When GeSi2O6 in C2 (+1.5% biaxial strain in the (100) plane) is calculated with AM05, the electron effective mass m* is 0.56 m_0.